Calculated properties

According to rMS-RPBEl, Mo1 Zn4 Zr1 (F-43m) (+0.5% (111) biaxial strain) has a volume of 15.1 Å³/atom.
At the MS0 level, Cu2 Ge1 S3 Se1 Sr1 (P1) shows a volume of 22.1 Å³/atom.
According to HSE06, As1 Cu1 Ge1 Te1 (R3m) has a volume of 24.6 Å³/atom.
According to r2SCAN, MgSc2Pd3 (P4/mmm) has a volume of 17.2 Å³/atom.
According to HSE06, Al2 La1 Si1 Sn1 (P3m1) has a volume of 24.3 Å³/atom.
At the r2SCAN+D3(BJ) level, S1 Sb2 Se1 Te1 (P2_1/m) (+1% (010) biaxial strain) shows a volume of 29.4 Å³/atom.
At the PBEsol level, BaSr2CaS4 (P2/m) shows a volume of 26.9 Å³/atom.
According to MACE-MPA-0 (machine-learned potential), Cu1 Ru4 Ta3 (Pmmm) ([001] axis strained uniaxially by +4.5%) has a volume of 15.4 Å³/atom.